crystal & space group & theory & remark & result \\
\hline
Zr3Se2S4 & P-1 & PBEsol & doubtful & electron effective mass 0.55 mₑ \\
Ni2AuPb & Fm-3m & BLYP & - & density of states N(E) averaged over approximately EF ± 0.2 eV 0.866 states/eV per atom; mean Fermi speed 4.159 10⁵ m/s \\